polar o-ZrO2 with 6.25% of the cations replaced by Ge, (001) film, +2% biaxial strain, Zr30Ge2O64 SQS cell, single domain, axis 1 = long axis, axis 3 ∥ P (fluorite reference); DFT-LDA (remark: not checked against measurements); stiffness matrix element C11: 262 GPa; stiffness matrix element C22: 355 GPa; stiffness matrix element C33: 346 GPa; stiffness matrix element C23: 126 GPa; stiffness matrix element C13: 93 GPa; stiffness matrix element C12: 89 GPa
porous organosilicate glass (SiCOH) with a CH3:Si ratio of 2:3 (Si27C18O45H54 model), one Ne atom, deepest energy well in a single cell, centered 2.82 Å from the closest atom of the undisturbed matrix, with a closest contact of 2.83 Å between Ne and H; PBE0-D3(BJ) on r²SCAN+rVV10 geometries (remark: not checked against measurements; the glass is a bond-switching model); dissolution energy (referenced to the free gas, negative if favorable): -0.06 eV